At the r2SCAN level, L12 Ni3Ge (space group Pm-3m) (at 12 GPa) (remark: doubtful) shows a DOS within ~0.2 eV of E_F of 0.460 states/eV per atom.
According to PBEsol, fluorite-type CoSi₂ (space group No. 225) (under uniaxial strain of -3% in the [001] direction, other dimensions fixed) has a DOS within ~0.2 eV of E_F of 0.328 states/eV per atom, an average band velocity magnitude at E_F of 7.625 10⁵ m/s, a Drude plasma energy ħω_p averaged over directions of 6.597 eV, an ab-plane unscreened plasma frequency of 6.667 eV, an unscreened plasma frequency along c of 6.454 eV and a product of resistivity and electron mean free path, averaged over directions of 9.014 10⁻¹⁶ Ω m². Experimentally, unstrained CoSi2 (Fm-3m) has a plasma energy of 5.8 eV (optical).
According to r2SCAN, W4Mo (space group R-3m) has a DOS within ~0.2 eV of E_F of 0.436 states/eV per atom, a Drude plasma energy ħω_p averaged over directions of 7.537 eV, an ab-plane unscreened plasma frequency of 7.536 eV, an unscreened plasma frequency along c of 7.538 eV, a product of resistivity and electron mean free path, averaged over directions of 8.422 10⁻¹⁶ Ω m² and a basal-plane ρλ of 8.447 10⁻¹⁶ Ω m².
According to LDA, nickeline (NiAs) (space group No. 194) (+2% (112̄0) biaxial strain) has a DOS within ~0.2 eV of E_F of 0.543 states/eV per atom, an average band velocity magnitude at E_F of 5.829 10⁵ m/s, a ΔE vs. the undeformed cell of 6.411 meV atom⁻¹ and an average in-plane normal stress (+ tensile, − compressive) of 3.609 GPa.
At the r²SCAN+SOC level, hexagonal Au1 Ge1 La1 (space group No. 186) (-0.75% (0001) biaxial strain) (remark: doubtful) shows a DOS within ~0.2 eV of E_F of 0.271 states/eV per atom.
At the r2SCAN level, fluorite-type AuGa₂ (cell parameters taken from PtGa₂) shows a DOS within ~0.2 eV of E_F of 0.278 states/eV per atom, an average band velocity magnitude at E_F of 11.70 10⁵ m/s, a G_H of 18.14 GPa, a Hill-averaged Young's modulus of 52.07 GPa, a c11 of 147.9 GPa and a c12 of 126.9 GPa.
At the r2SCAN level, hexagonal C2 Ta1 V1 (space group No. 187) shows a DOS within ~0.2 eV of E_F of 0.535 states/eV per atom, an average band velocity magnitude at E_F of 4.696 10⁵ m/s, a Drude plasma energy ħω_p averaged over directions of 5.528 eV, an ab-plane unscreened plasma frequency of 4.701 eV, an unscreened plasma frequency along c of 6.890 eV and a product of resistivity and electron mean free path, averaged over directions of 8.506 10⁻¹⁶ Ω m².
According to PBE, rhombohedral C1 Y2 (space group No. 166) (+3% strain applied along the [0001] axis) has a DOS within ~0.2 eV of E_F of 0.909 states/eV per atom, an average band velocity magnitude at E_F of 2.322 10⁵ m/s, a ΔE vs. the undeformed cell of 5.731 meV atom⁻¹, a uniaxial normal stress (compression negative) of 2.591 GPa, a Drude plasma energy ħω_p averaged over directions of 2.530 eV and an ab-plane unscreened plasma frequency of 2.883 eV.
At the PBE level, tetragonal Ag1 Cu2 Ir1 (space group No. 119) shows a DOS within ~0.2 eV of E_F of 0.681 states/eV per atom and an average band velocity magnitude at E_F of 2.647 10⁵ m/s.
According to PBEsol, cubic Lu1 Pd3 (space group No. 221) has a DOS within ~0.2 eV of E_F of 0.645 states/eV per atom, an average band velocity magnitude at E_F of 3.867 10⁵ m/s, a G_H of 67.42 GPa, a Hill-averaged Young's modulus of 177.0 GPa, a c11 of 216.5 GPa and a c12 of 128.0 GPa.
According to PBEsol, In2BAs2Sb (space group I-4m2) has a DOS within ~0.2 eV of E_F of 0.223 states/eV per atom.
According to r2SCAN, orthorhombic Cu3 Pt1 (space group No. 47) has a DOS within ~0.2 eV of E_F of 0.327 states/eV per atom, an average band velocity magnitude at E_F of 7.197 10⁵ m/s, a Drude plasma energy ħω_p averaged over directions of 6.463 eV and a product of resistivity and electron mean free path, averaged over directions of 9.727 10⁻¹⁶ Ω m².
At the optB88-vdW level, CsCl-type RhGa shows a DOS within ~0.2 eV of E_F of 0.423 states/eV per atom and an average band velocity magnitude at E_F of 4.508 10⁵ m/s.
According to r2SCAN, NiAs-type NiS (-2.4% strain applied along the [11̄00] axis) has a DOS within ~0.2 eV of E_F of 0.621 states/eV per atom, a Drude plasma energy ħω_p averaged over directions of 4.409 eV, a product of resistivity and electron mean free path, averaged over directions of 11.00 10⁻¹⁶ Ω m², a ΔE vs. the undeformed cell of 1.680 meV atom⁻¹ and a uniaxial normal stress (compression negative) of -1.846 GPa.
At the r2SCAN level, kotulskite (PdTe) (space group P63/mmc) (+1.5% biaxial strain in the (0001) plane, other dimensions held) shows a DOS within ~0.2 eV of E_F of 0.504 states/eV per atom, an average band velocity magnitude at E_F of 5.856 10⁵ m/s, a Drude plasma energy ħω_p averaged over directions of 5.573 eV, an ab-plane unscreened plasma frequency of 5.069 eV, an unscreened plasma frequency along c of 6.465 eV and a product of resistivity and electron mean free path, averaged over directions of 10.36 10⁻¹⁶ Ω m².
At the LDA level, hexagonal Au1 Ge1 Sc1 (space group No. 186) (remark: doubtful) shows a DOS within ~0.2 eV of E_F of 0.180 states/eV per atom.